| formula | symmetry | system | theory | remark | result |
|---|---|---|---|---|---|
| Ca2Zn3Sn6 | #63 | r2SCAN structure, axes c < a < b | HSE06 | - | product of bulk resistivity and electron mean free path for current along a, with constant mean free path 28.3 ×10⁻¹⁶ Ω m²; ρ₀λ product along b (constant mean free path approximation) 52.7 ×10⁻¹⁶ Ω m²; ρλ along the c axis at constant λ 27.1 ×10⁻¹⁶ Ω m²; ρλ product (constant mean free path, from the direction-averaged conductivity) 32.9 ×10⁻¹⁶ Ω m² |
| cubic Laves phase SrPt2 | - | r2SCAN structure | HSE06 | - | ρ₀λ product (constant mean free path approximation) 14.1 ×10⁻¹⁶ Ω m² |
| Li2AuGa | #216 | r2SCAN structure | LAK | - | ρ₀λ product (constant mean free path approximation) 8.92 ×10⁻¹⁶ Ω m² |
| AuSb2 | #205 | r2SCAN structure | PBEsol | - | ρ₀λ product (constant mean free path approximation) 16.4 ×10⁻¹⁶ Ω m² |
| ZrCuGeAs | #129 | r2SCAN structure | r²SCAN | - | product of bulk resistivity and electron mean free path for current along a, with constant mean free path 29.1 ×10⁻¹⁶ Ω m²; ρλ along the c axis at constant λ 85.0 ×10⁻¹⁶ Ω m²; ρλ product (constant mean free path, from the direction-averaged conductivity) 37.2 ×10⁻¹⁶ Ω m² |
| MoIr3 | #194 | - | r2SCAN+SOC | not checked against measurements | product of bulk resistivity and electron mean free path for current along a, with constant mean free path 10.3 ×10⁻¹⁶ Ω m²; ρλ along the c axis at constant λ 8.92 ×10⁻¹⁶ Ω m²; direction-averaged ρ₀λ product (constant mean free path approximation) 9.80 ×10⁻¹⁶ Ω m² |
| LiZrSe2 | #164 | r2SCAN structure | r2SCAN+SOC | the lattice has imaginary phonons at 295 K in one or more functionals | product of bulk resistivity and electron mean free path for current along a, with constant mean free path 12.6 ×10⁻¹⁶ Ω m²; ρλ along the c axis at constant λ 91.7 ×10⁻¹⁶ Ω m²; ρλ product (constant mean free path, from the direction-averaged conductivity) 17.7 ×10⁻¹⁶ Ω m² |
| HfPdGe | #11 | r2SCAN structure, axes b < a < c | r²SCAN | - | ρλ product (constant mean free path, from the direction-averaged conductivity) 51.9 ×10⁻¹⁶ Ω m² |
| LaPd2Ga2 | #129 | r2SCAN structure | r2SCAN+SOC | a lower, magnetic state may exist | product of bulk resistivity and electron mean free path for current along a, with constant mean free path 10.0 ×10⁻¹⁶ Ω m²; ρλ along the c axis at constant λ 34.2 ×10⁻¹⁶ Ω m²; ρλ product (constant mean free path, from the direction-averaged conductivity) 13.1 ×10⁻¹⁶ Ω m² |
| Cr5B3 | #140 | r2SCAN structure | r²SCAN | - | product of bulk resistivity and electron mean free path for current along a, with constant mean free path 8.29 ×10⁻¹⁶ Ω m²; ρλ along the c axis at constant λ 7.15 ×10⁻¹⁶ Ω m²; ρλ product (constant mean free path, from the direction-averaged conductivity) 7.87 ×10⁻¹⁶ Ω m² |
| YRh5 | #191 | r2SCAN structure | r2SCAN+SOC | - | product of bulk resistivity and electron mean free path for current along a, with constant mean free path 9.37 ×10⁻¹⁶ Ω m²; ρλ along the c axis at constant λ 6.10 ×10⁻¹⁶ Ω m²; ρλ product (constant mean free path, from the direction-averaged conductivity) 7.95 ×10⁻¹⁶ Ω m² |
| Li2Pd | P6/mmm | - | HSE06 | not checked against measurements; the lattice has imaginary phonons at 295 K in one or more functionals | product of bulk resistivity and electron mean free path for current along a, with constant mean free path 19.4 ×10⁻¹⁶ Ω m²; ρλ along the c axis at constant λ 7.44 ×10⁻¹⁶ Ω m²; direction-averaged ρ₀λ product (constant mean free path approximation) 12.6 ×10⁻¹⁶ Ω m² |
| rock-salt NiH | - | r2SCAN structure | LAK | - | ρ₀λ product (constant mean free path approximation) 6.95 ×10⁻¹⁶ Ω m² |
| tetra-auricupride (CuAu) | - | r2SCAN structure | PBEsol | the lattice has imaginary phonons at 295 K in one or more functionals | product of bulk resistivity and electron mean free path for current along a, with constant mean free path 7.72 ×10⁻¹⁶ Ω m²; ρλ along the c axis at constant λ 8.80 ×10⁻¹⁶ Ω m²; ρλ product (constant mean free path, from the direction-averaged conductivity) 8.05 ×10⁻¹⁶ Ω m² |
| Sc2Pt | Pnma | r2SCAN structure, axes b < a < c | LAK | - | product of bulk resistivity and electron mean free path for current along a, with constant mean free path 37.1 ×10⁻¹⁶ Ω m²; ρ₀λ product along b (constant mean free path approximation) 18.2 ×10⁻¹⁶ Ω m²; ρλ along the c axis at constant λ 18.9 ×10⁻¹⁶ Ω m²; ρλ product (constant mean free path, from the direction-averaged conductivity) 22.3 ×10⁻¹⁶ Ω m² |
| BaCu8P4 | #87 | r2SCAN structure | PBEsol | - | product of bulk resistivity and electron mean free path for current along a, with constant mean free path 30.3 ×10⁻¹⁶ Ω m²; ρλ along the c axis at constant λ 12.6 ×10⁻¹⁶ Ω m²; ρλ product (constant mean free path, from the direction-averaged conductivity) 20.6 ×10⁻¹⁶ Ω m² |
| Hf3Ni7 | #2 | r2SCAN structure, axes a < b < c | HSE06 | - | ρλ product (constant mean free path, from the direction-averaged conductivity) 22.4 ×10⁻¹⁶ Ω m² |
| AuAl | #11 | - | r²SCAN | not checked against measurements | ρλ product (constant mean free path), xx, along a 19.3 ×10⁻¹⁶ Ω m²; ρ·λ figure of merit along b (yy, constant mean free path) 15.1 ×10⁻¹⁶ Ω m²; resistivity–mean-free-path product ρλ, zz, constant-λ approximation 9.77 ×10⁻¹⁶ Ω m²; ρλ product (constant mean free path), xz 0.981 ×10⁻¹⁶ Ω m²; direction-averaged ρ₀λ product (constant mean free path approximation) 13.6 ×10⁻¹⁶ Ω m² |
| full-Heusler LuNi2Sn | - | r2SCAN structure | HSE06 | - | ρ₀λ product (constant mean free path approximation) 13.2 ×10⁻¹⁶ Ω m² |
| Zr5GeSb3 | #193 | r2SCAN structure | PBEsol | - | product of bulk resistivity and electron mean free path for current along a, with constant mean free path 32.6 ×10⁻¹⁶ Ω m²; ρλ along the c axis at constant λ 19.2 ×10⁻¹⁶ Ω m²; ρλ product (constant mean free path, from the direction-averaged conductivity) 26.4 ×10⁻¹⁶ Ω m² |
| C14 HfAl2 | #194 | r2SCAN structure | LAK | - | product of bulk resistivity and electron mean free path for current along a, with constant mean free path 40.5 ×10⁻¹⁶ Ω m²; ρλ along the c axis at constant λ 39.4 ×10⁻¹⁶ Ω m²; ρλ product (constant mean free path, from the direction-averaged conductivity) 40.1 ×10⁻¹⁶ Ω m² |
| MoP | P-6m2 | - | HSE06 | not checked against measurements | product of bulk resistivity and electron mean free path for current along a, with constant mean free path 13.2 ×10⁻¹⁶ Ω m²; ρλ along the c axis at constant λ 9.69 ×10⁻¹⁶ Ω m²; direction-averaged ρ₀λ product (constant mean free path approximation) 11.8 ×10⁻¹⁶ Ω m² |
| alpha-ThSi2-type LaSi2 | I41/amd | - | PBEsol | not checked against measurements | product of bulk resistivity and electron mean free path for current along a, with constant mean free path 12.2 ×10⁻¹⁶ Ω m²; ρλ along the c axis at constant λ 11.5 ×10⁻¹⁶ Ω m²; direction-averaged ρ₀λ product (constant mean free path approximation) 11.9 ×10⁻¹⁶ Ω m² |
| NiAs-type IrSn | - | - | PBEsol | not checked against measurements | product of bulk resistivity and electron mean free path for current along a, with constant mean free path 9.82 ×10⁻¹⁶ Ω m²; ρλ along the c axis at constant λ 14.2 ×10⁻¹⁶ Ω m²; direction-averaged ρ₀λ product (constant mean free path approximation) 10.9 ×10⁻¹⁶ Ω m² |
| Al3Ni | #62 | r2SCAN structure, axes c < a < b | r²SCAN | - | product of bulk resistivity and electron mean free path for current along a, with constant mean free path 18.2 ×10⁻¹⁶ Ω m²; ρ₀λ product along b (constant mean free path approximation) 12.5 ×10⁻¹⁶ Ω m²; ρλ along the c axis at constant λ 16.0 ×10⁻¹⁶ Ω m²; ρλ product (constant mean free path, from the direction-averaged conductivity) 15.2 ×10⁻¹⁶ Ω m² |
| La3Tl5 | #63 | r2SCAN structure, axes b < a < c | HSE06 | - | product of bulk resistivity and electron mean free path for current along a, with constant mean free path 29.2 ×10⁻¹⁶ Ω m²; ρ₀λ product along b (constant mean free path approximation) 37.5 ×10⁻¹⁶ Ω m²; ρλ along the c axis at constant λ 28.3 ×10⁻¹⁶ Ω m²; ρλ product (constant mean free path, from the direction-averaged conductivity) 31.2 ×10⁻¹⁶ Ω m² |
| CsTe2O6 | #227 | r2SCAN structure | PBEsol | - | ρ₀λ product (constant mean free path approximation) 144 ×10⁻¹⁶ Ω m² |
| Zr5AlSb3 | P63/mcm | r2SCAN structure | PBEsol | - | product of bulk resistivity and electron mean free path for current along a, with constant mean free path 30.6 ×10⁻¹⁶ Ω m²; ρλ along the c axis at constant λ 25.6 ×10⁻¹⁶ Ω m²; ρλ product (constant mean free path, from the direction-averaged conductivity) 28.7 ×10⁻¹⁶ Ω m² |
| Hf3As2 | Pnma | r2SCAN structure, axes b < c < a | HSE06 | - | product of bulk resistivity and electron mean free path for current along a, with constant mean free path 37.0 ×10⁻¹⁶ Ω m²; ρ₀λ product along b (constant mean free path approximation) 34.7 ×10⁻¹⁶ Ω m²; ρλ along the c axis at constant λ 30.0 ×10⁻¹⁶ Ω m²; ρλ product (constant mean free path, from the direction-averaged conductivity) 33.6 ×10⁻¹⁶ Ω m² |
| CsAuCl3 | Pm-3m | r2SCAN structure | r2SCAN+SOC | without dispersion, so weakly bound layers or chains may lie too far apart | ρ₀λ product (constant mean free path approximation) 30.6 ×10⁻¹⁶ Ω m² |
| Mo3Ni2N | P4132 | r2SCAN structure | PBEsol | - | ρ₀λ product (constant mean free path approximation) 38.3 ×10⁻¹⁶ Ω m² |
| LiPtGa2 | #225 | - | RPBE | not checked against measurements | ρ₀λ product (constant mean free path approximation) 11.4 ×10⁻¹⁶ Ω m² |